Simulation summary

Q: What does PBE give for tetragonal NbVO₄ (I4̄m2, No. 119)?
A: The magnetization M is 0.31 μB per atom.

Q: What does PBEsol give for B2 cobalt aluminide (Pm3̄m, No. 221) (in the unit cell of CoFe)?
A: The magnetization M is 0.00 μB per atom.